First-principles data

r2SCAN+U predicts that Na2CoO3 (C2/m) has a m_e* (DOS) of 3.9 m_0, an effective density of states in the conduction band at room temperature of 1.9e+20 cm⁻³, a gap to the next-higher conduction band in the same spin channel of 0.11 eV, a valence-band hole effective mass of 3.2 m_0, a valence-band density-of-states effective mass of 3.2 m_0 and an effective DOS N_v (T = 300 K) of 1.4e+20 cm⁻³. r2SCAN+rVV10 predicts that CdGa2Po4 (I-4) has a m_e* (DOS) of 0.053 m_0, an effective density of states in the conduction band at room temperature of 3.1e+17 cm⁻³, an energy difference between the first and second conduction bands of 1.00 eV, a valence-band hole effective mass of 0.40 m_0, a valence-band density-of-states effective mass of 0.85 m_0 and an effective DOS N_v (T = 300 K) of 2e+19 cm⁻³. r2SCAN+rVV10 predicts that C4H10BrNO (P21/c) has a m_e* (DOS) of 1.8 m_0, an effective density of states in the conduction band at room temperature of 6e+19 cm⁻³, an energy difference between the first and second conduction bands of 0.21 eV, a valence-band hole effective mass of 17 m_0, a valence-band density-of-states effective mass of 14 m_0 and an effective DOS N_v (T = 300 K) of 1.3e+21 cm⁻³. r2SCAN+rVV10 predicts that C7H6N2O5 (Cc) has a m_e* (DOS) of 18 m_0, an effective density of states in the conduction band at room temperature of 1.9e+21 cm⁻³, an energy difference between the first and second conduction bands of 0.00 eV, a valence-band hole effective mass of 19 m_0, a valence-band density-of-states effective mass of 18 m_0 and an effective DOS N_v (T = 300 K) of 2e+21 cm⁻³. r2SCAN predicts that KBaY(BO3)2 (R3m) has a m_e* (DOS) of 0.57 m_0, an effective density of states in the conduction band at room temperature of 1.1e+19 cm⁻³, an energy difference between the first and second conduction bands of 0.62 eV, a valence-band hole effective mass of 1.8 m_0, a valence-band density-of-states effective mass of 2.9 m_0 and an effective DOS N_v (T = 300 K) of 1.2e+20 cm⁻³. r2SCAN+U gives Hg4NiF10 (C2/m) a m_e* (DOS) of 0.44 m_0, an effective density of states in the conduction band at room temperature of 7.2e+18 cm⁻³, a gap to the next-higher conduction band in the same spin channel of 0.85 eV, a valence-band hole effective mass of 9.0 m_0, a valence-band density-of-states effective mass of 8.0 m_0 and an effective DOS N_v (T = 300 K) of 5.7e+20 cm⁻³. r2SCAN+U gives cerium(III) oxychloride (CeOCl) (P4/nmm) a m_e* (DOS) of 1.0 m_0, an effective density of states in the conduction band at room temperature of 2.5e+19 cm⁻³, a gap to the next-higher conduction band in the same spin channel of 0.19 eV, an opposite-spin CB edge relative to the overall CB minimum of 0.48 eV, a valence-band hole effective mass of 12 m_0 and a valence-band density-of-states effective mass of 7.3 m_0. r2SCAN+U gives La2CoPdO6 (R-3) a m_e* (DOS) of 6.3 m_0, an effective density of states in the conduction band at room temperature of 3.9e+20 cm⁻³, a gap to the next-higher conduction band in the same spin channel of 0.11 eV, a valence-band hole effective mass of 1.8 m_0, a valence-band density-of-states effective mass of 2.1 m_0 and an effective DOS N_v (T = 300 K) of 7.4e+19 cm⁻³. r2SCAN predicts that CaMg2Se3 (Immm) has a m_e* (DOS) of 0.82 m_0, an effective density of states in the conduction band at room temperature of 1.9e+19 cm⁻³, an energy difference between the first and second conduction bands of 0.29 eV, a valence-band hole effective mass of 0.76 m_0, a valence-band density-of-states effective mass of 0.77 m_0 and an effective DOS N_v (T = 300 K) of 1.7e+19 cm⁻³. r2SCAN+rVV10 gives BaAs2S4 (P21/c) a m_e* (DOS) of 1.9 m_0, an effective density of states in the conduction band at room temperature of 6.7e+19 cm⁻³, an energy difference between the first and second conduction bands of 0.00 eV, a valence-band hole effective mass of 1.3 m_0, a valence-band density-of-states effective mass of 1.3 m_0 and an effective DOS N_v (T = 300 K) of 3.7e+19 cm⁻³. r2SCAN predicts that MgS (F-43m) has a m_e* (DOS) of 0.28 m_0, an effective density of states in the conduction band at room temperature of 3.7e+18 cm⁻³, an energy difference between the first and second conduction bands of 4.28 eV, a valence-band hole effective mass of 1.6 m_0, a valence-band density-of-states effective mass of 6.2 m_0 and an effective DOS N_v (T = 300 K) of 3.9e+20 cm⁻³. r2SCAN+U predicts that NiGe(BO3)2 (R-3) has a m_e* (DOS) of 11 m_0, an effective density of states in the conduction band at room temperature of 9.7e+20 cm⁻³, a gap to the next-higher conduction band in the same spin channel of 0.03 eV, an opposite-spin CB edge relative to the overall CB minimum of 0.56 eV, a valence-band hole effective mass of 2.1 m_0 and a valence-band density-of-states effective mass of 5.6 m_0. r2SCAN+rVV10 predicts that (H3O)2GeF6·2H2O (P21/c) has a m_e* (DOS) of 0.59 m_0, an effective density of states in the conduction band at room temperature of 1.1e+19 cm⁻³, an energy difference between the first and second conduction bands of 1.12 eV, a valence-band hole effective mass of 6.6 m_0, a valence-band density-of-states effective mass of 9.5 m_0 and an effective DOS N_v (T = 300 K) of 7.4e+20 cm⁻³. r2SCAN gives NaHgAsO4 (Cmcm) a m_e* (DOS) of 0.39 m_0, an effective density of states in the conduction band at room temperature of 6.1e+18 cm⁻³, an energy difference between the first and second conduction bands of 1.77 eV, a valence-band hole effective mass of 1.7 m_0, a valence-band density-of-states effective mass of 3.7 m_0 and an effective DOS N_v (T = 300 K) of 1.8e+20 cm⁻³. r2SCAN predicts that BaCr10S16 (P-1) has a m_e* (DOS) of 3.1 m_0, an effective density of states in the conduction band at room temperature of 1.3e+20 cm⁻³, a gap to the next-higher conduction band in the same spin channel of 0.09 eV, an opposite-spin CB edge relative to the overall CB minimum of 0.01 eV, a valence-band hole effective mass of 5.4 m_0 and a valence-band density-of-states effective mass of 8.0 m_0. r2SCAN predicts that K2NaLiO2 (Ibam) has a m_e* (DOS) of 0.45 m_0, an effective density of states in the conduction band at room temperature of 7.5e+18 cm⁻³, an energy difference between the first and second conduction bands of 1.01 eV, a valence-band hole effective mass of 4.0 m_0, a valence-band density-of-states effective mass of 5.3 m_0 and an effective DOS N_v (T = 300 K) of 3.1e+20 cm⁻³. r2SCAN gives lanthanum yttriate (LaYO3) (P21/m) a m_e* (DOS) of 0.66 m_0, an effective density of states in the conduction band at room temperature of 1.3e+19 cm⁻³, an energy difference between the first and second conduction bands of 1.73 eV, a valence-band hole effective mass of 2.6 m_0, a valence-band density-of-states effective mass of 7.1 m_0 and an effective DOS N_v (T = 300 K) of 4.7e+20 cm⁻³. r2SCAN+rVV10 predicts that KCeSe2 (R-3m) has a m_e* (DOS) of 21 m_0, an effective density of states in the conduction band at room temperature of 2.5e+21 cm⁻³, a gap to the next-higher conduction band in the same spin channel of 0.00 eV, an opposite-spin CB edge relative to the overall CB minimum of 0.20 eV, a valence-band hole effective mass of 46 m_0 and a valence-band density-of-states effective mass of 23 m_0. r2SCAN predicts that Na3Sc2PuS6 (C2/m) has a m_e* (DOS) of 14 m_0, an effective density of states in the conduction band at room temperature of 1.4e+21 cm⁻³, a gap to the next-higher conduction band in the same spin channel of 0.08 eV, a valence-band density-of-states effective mass of 23 m_0, an effective DOS N_v (T = 300 K) of 2.7e+21 cm⁻³ and a separation of the two highest valence bands in the VBM spin channel of 0.12 eV. r2SCAN gives Li3PuSe3 (R-3) a m_e* (DOS) of 21 m_0, an effective density of states in the conduction band at room temperature of 2.4e+21 cm⁻³, a gap to the next-higher conduction band in the same spin channel of 0.02 eV, a valence-band density-of-states effective mass of 26 m_0, an effective DOS N_v (T = 300 K) of 3.3e+21 cm⁻³ and a separation of the two highest valence bands in the VBM spin channel of 0.04 eV. r2SCAN+rVV10 gives CsRbPbBr4 (I4mm) a m_e* (DOS) of 0.89 m_0, an effective density of states in the conduction band at room temperature of 2.1e+19 cm⁻³, an energy difference between the first and second conduction bands of 0.00 eV, a valence-band hole effective mass of 0.33 m_0, a valence-band density-of-states effective mass of 0.99 m_0 and an effective DOS N_v (T = 300 K) of 2.5e+19 cm⁻³. r2SCAN+U gives Rb4SrMn3F12 (Im-3m) a m_e* (DOS) of 0.50 m_0, an effective density of states in the conduction band at room temperature of 8.8e+18 cm⁻³, a gap to the next-higher conduction band in the same spin channel of 1.47 eV, a valence-band hole effective mass of 4.9 m_0, a valence-band density-of-states effective mass of 11 m_0 and an effective DOS N_v (T = 300 K) of 8.9e+20 cm⁻³. r2SCAN predicts that Rb2MgZnF6 (P4/mmm) has a m_e* (DOS) of 0.53 m_0, an effective density of states in the conduction band at room temperature of 9.8e+18 cm⁻³, an energy difference between the first and second conduction bands of 3.60 eV, a valence-band hole effective mass of 2.2 m_0, a valence-band density-of-states effective mass of 3.6 m_0 and an effective DOS N_v (T = 300 K) of 1.7e+20 cm⁻³. r2SCAN+rVV10 gives Rb2RuBr4Cl2 (C2/m) a m_e* (DOS) of 9.2 m_0, an effective density of states in the conduction band at room temperature of 7e+20 cm⁻³, a gap to the next-higher conduction band in the same spin channel of 0.00 eV, a valence-band hole effective mass of 4.9 m_0, a valence-band density-of-states effective mass of 9.0 m_0 and an effective DOS N_v (T = 300 K) of 6.8e+20 cm⁻³. r2SCAN predicts that Rb2Y2SnO6 (C2/m) has a m_e* (DOS) of 0.48 m_0, an effective density of states in the conduction band at room temperature of 8.3e+18 cm⁻³, an energy difference between the first and second conduction bands of 1.87 eV, a valence-band hole effective mass of 3.3 m_0, a valence-band density-of-states effective mass of 5.3 m_0 and an effective DOS N_v (T = 300 K) of 3.1e+20 cm⁻³. r2SCAN+U predicts that CaAcMo2O8 (I-4) has a m_e* (DOS) of 1.5 m_0, an effective density of states in the conduction band at room temperature of 4.7e+19 cm⁻³, a gap to the next-higher conduction band in the same spin channel of 0.09 eV, an opposite-spin CB edge relative to the overall CB minimum of 0.09 eV, a valence-band hole effective mass of 5.7 m_0 and a valence-band density-of-states effective mass of 7.5 m_0. r2SCAN+U predicts that CrSnO4 (C2/m) has a m_e* (DOS) of 2.3 m_0, an effective density of states in the conduction band at room temperature of 8.5e+19 cm⁻³, a gap to the next-higher conduction band in the same spin channel of 2.16 eV, an opposite-spin CB edge relative to the overall CB minimum of 2.06 eV, a valence-band hole effective mass of 1.4 m_0 and a valence-band density-of-states effective mass of 1.5 m_0. r2SCAN gives RbIn3Cr2O8(OH)6 (R-3m) a m_e* (DOS) of 15 m_0, an effective density of states in the conduction band at room temperature of 1.5e+21 cm⁻³, an energy difference between the first and second conduction bands of 0.00 eV, a valence-band hole effective mass of 1.2 m_0, a valence-band density-of-states effective mass of 2.1 m_0 and an effective DOS N_v (T = 300 K) of 7.7e+19 cm⁻³. r2SCAN gives Sr10Mg5WMo4O30 (P-1) a m_e* (DOS) of 3.3 m_0, an effective density of states in the conduction band at room temperature of 1.5e+20 cm⁻³, an energy difference between the first and second conduction bands of 0.08 eV, a valence-band hole effective mass of 2.7 m_0, a valence-band density-of-states effective mass of 8.3 m_0 and an effective DOS N_v (T = 300 K) of 6e+20 cm⁻³. r2SCAN gives Ge3P4 (P-43m) a m_e* (DOS) of 0.52 m_0, an effective density of states in the conduction band at room temperature of 9.3e+18 cm⁻³, an energy difference between the first and second conduction bands of 0.00 eV, a valence-band hole effective mass of 0.40 m_0, a valence-band density-of-states effective mass of 2.8 m_0 and an effective DOS N_v (T = 300 K) of 1.2e+20 cm⁻³. r2SCAN+rVV10 gives C10H8Cl2N8Zn (Cc) a m_e* (DOS) of 8.8 m_0, an effective density of states in the conduction band at room temperature of 6.6e+20 cm⁻³, an energy difference between the first and second conduction bands of 0.00 eV, a valence-band hole effective mass of 11 m_0, a valence-band density-of-states effective mass of 8.0 m_0 and an effective DOS N_v (T = 300 K) of 5.6e+20 cm⁻³. r2SCAN+rVV10 gives alumohydrocalcite (CaAl2(CO3)2(OH)4·4H2O) a m_e* (DOS) of 0.66 m_0, an effective density of states in the conduction band at room temperature of 1.4e+19 cm⁻³, an energy difference between the first and second conduction bands of 0.24 eV, a valence-band hole effective mass of 9.3 m_0, a valence-band density-of-states effective mass of 8.4 m_0 and an effective DOS N_v (T = 300 K) of 6.1e+20 cm⁻³.